Computed values

Within rev-vdW-DF2, solid Ti2(dmap)2(OiPr)6 (molecular crystal, space group P-1, 2 formula units per primitive cell, hypothetical packing copied from the Zr analogue, an ordered model of a disordered crystal) is found to have a mean Ti–O bond distance of 1.980 angstrom, a mean Ti–N bond distance of 2.697 angstrom, a mean ligand-bridged Ti–Ti distance of 3.036 angstrom, a shortest H···H contact between neighboring molecules of 2.07 angstrom, a nearest C–H distance between neighboring molecules of 2.78 angstrom and a shortest C···C contact between neighboring molecules of 3.57 angstrom.